Calculated properties

r²SCAN with half a core hole gives an O atom (neighbours Zn at 2.09 Å (which has 5 O), Ga at 2.11 Å (5 O), In at 2.14 Å (5 O), In at 2.18 Å (5 O)) in amorphous InGaZnO4 (defect-free quenched configuration #2, spectral broadening 1 eV, measured ZnO peak used as the energy calibration standard) (remark: not checked against measurements; a learned potential made the glass) a peak absorption cross section at the oxygen K edge (1st peak out of 5) of 0.99 Mb, an absolute height of the 2nd of 5 peaks in the oxygen K-edge absorption spectrum of 0.92 Mb, an O K-edge XAS peak height (absolute cross section, 3rd of 5 peaks) of 0.96 Mb, an O K-edge XAS peak cross-section (peak 4 of 5) of 0.89 Mb and an O K-edge XAS peak cross-section (peak 5 of 5) of 0.54 Mb.